DFT results

rhombohedral ordered InP0.5Sb0.5 (space group #160) by MACE-MPA-0 (machine-learned potential) => frequency of the lowest Γ-point optical mode (negative values denote imaginary frequencies) 42.99 1/cm
marcasite-type ruthenium diarsenide by SevenNet-l3i5 (machine-learned potential) => frequency of the lowest Γ-point optical mode (negative values denote imaginary frequencies) 84.32 1/cm
rhombohedral ordered In2S1.5Se1.5 (space group #155), (10-10)-plane biaxial strain: -2.4% by GGA-PBE => frequency of the lowest Γ-point optical mode (negative values denote imaginary frequencies) 47.22 1/cm
trigonal Li3LaBi2 (space group #164), (0001)-plane biaxial strain: -2% by PET-OMat-S (machine-learned potential) => frequency of the lowest Γ-point optical mode (negative values denote imaginary frequencies) 62.94 1/cm